Computed values

- SiH3SiH2 adsorbed on Ni-terminated δ-Ni2Si(100) (axes b < a < c) precovered with 5.7 CO per nm², 1.05 nm² cell: optB88-vdW//rev-vdW-DF2 (remark: the same calculation in rev-vdW-DF2 missed its lab check on clean surfaces; the layer rearranges into a higher form than its reference, and a lower one may exist) formation energy (against SiH4(g) and H2(g)) -1.40 eV
- CNH2 adsorbed on the Al/Cu-terminated (101) surface of θ-CuAl2: rev-vdW-DF2 (remark: this method missed its lab check) formation energy (against CH4(g), NH3(g) and H2(g)) 2.02 eV
- PH on η2-CuAl(001), Al/Cu termination, axes chosen so that b < c < a: RPBE//rev-vdW-DF2 (remark: the same calculation in rev-vdW-DF2 missed its lab check) formation energy (against PH3(g) and H2(g)) -0.73 eV
- interstitial H near the interface of amorphous Al2O3 on β-Ga2O3(-201), 4.2 Å into the amorphous Al2O3 from interface 2, bonded to 1 O at charge +1, bonded to 2 Al at charge -1, Fermi level at the VBM of β-Ga2O3, against H2 molecules: HSE06 hybrid DFT (remark: one site in one model; its depth differs with its charge; not checked against measurements) formation energy (charge -1) 5.85 eV
- SiH3SiH2SiH2 on the Si-precovered (9.6 atoms nm⁻²), Si-terminated tetragonal WSi2(112) surface, 1.24 nm² cell: rev-vdW-DF2 (remark: this method missed its lab check on clean surfaces; the surface itself rearranges) formation energy (against SiH4(g) and H2(g)) -1.09 eV, change in adsorption energy from the clean surface (positive if weaker) -0.02 eV
- Zn-on-Al substitutional defect near the amorphous Al2O3/amorphous In3GaZn2O8 heterointerface, 0.3 Å into the amorphous Al2O3 from interface 1, at a site bonded to 4 O, Fermi level at the VBM of amorphous In3GaZn2O8, against hcp Zn and fcc Al: r2SCAN meta-GGA (remark: one site in one model; not checked against measurements) formation energy (charge 0) 5.66 eV, formation energy (charge -1) 5.92 eV
- atomic Si adsorbed on Si-terminated TaSi2(10-12) precovered with 11.8 Si per nm², 1.53 nm² cell: r2SCAN+rVV10//rev-vdW-DF2 (remark: the same calculation in rev-vdW-DF2 missed its lab check on clean surfaces; the surface itself rearranges) formation energy (against SiH4(g) and H2(g)) -0.15 eV, change in adsorption energy from the clean surface (positive if weaker) 0.11 eV
- SiH2CH3* on Si-terminated PtSi(011) (b < a < c) at a preadsorbed Si coverage of 15.8 nm⁻², 1.58 nm² cell: rev-vdW-DF2 (remark: this method missed its lab check on clean surfaces; the surface itself rearranges; the layer rearranges into a lower form than its reference; the search may have missed a lower arrangement of the layer) formation energy (against CH4(g), SiH4(g) and H2(g)) -0.72 eV, change in adsorption energy from the clean surface (positive if weaker) 0.05 eV
- adsorbed CH2C(C)O on Al/Ru-terminated RuAl(110): RPBE//rev-vdW-DF2 (remark: the same calculation in rev-vdW-DF2 missed its lab check) formation energy (against CH4(g), H2O(g) and H2(g)) 4.54 eV
- oxygen vacancy (V_O) in amorphous indium magnesium zinc oxide with In:Mg:Zn = 3:1:2, mean over sites, Fermi level at the conduction band minimum, against ½O2: HSE06 (relaxed in HSE06) (remark: a learned potential made the glass; not checked against measurements) formation energy (charge +2) 2.50 eV
- interstitial O near the interface of amorphous SiO2 on amorphous InGaZnO4 (model 2), 4.0 Å into the amorphous InGaZnO4 from interface 2, bonded to 2 In + 1 Zn at charge +1, bonded to 2 In + 1 Zn at charge -2, Fermi level at the VBM of amorphous InGaZnO4, against O2 molecules: HSE06 hybrid DFT (remark: one site in one model; the defect moves or rebonds away from this site; not converged with the cell's size; not checked against measurements) formation energy (charge -2) 4.24 eV
- interstitial O near the interface of amorphous Al2O3 on amorphous InGaZnO4, 4.4 Å into the amorphous InGaZnO4 from interface 1, bonded to 2 O at charge +2, bonded to 2 Ga + 1 Zn at charge -2, Fermi level at the VBM of amorphous InGaZnO4, against O2 molecules: r2SCAN meta-GGA (remark: one site in one model; includes a wider rearrangement of the stack; the defect moves or rebonds away from this site; not converged with the cell's size; not checked against measurements) formation energy (charge -2) 2.11 eV